Computed values

Within DD-PBE0 on HSE06 geometries, the magnesium-silicon pair (Mg_Si–Si_C) in 4H-SiC (#186) (4H polytype, charge +3, spin 1/2, on the quasi-cubic site of C and the quasi-cubic site of Si, about Cs symmetry, nucleus: Si with 3 C at 1.83 to 1.91 Å and 1 Mg at 2.37 Å, with the most spin, mean of 2 alike) (remark: the isotropic part lacks core polarization) is found to have an isotropic ²⁹Si hyperfine coupling a of -125 MHz and an axial ²⁹Si hyperfine coupling b (A∥ = a + 2b) of -36.8 MHz.